First-principles data

Q: What does PET-OMAD-S (machine-learned potential) give for NbSiC$_2$ in P6$_3$mc?
A: The compression modulus is 194 GPa.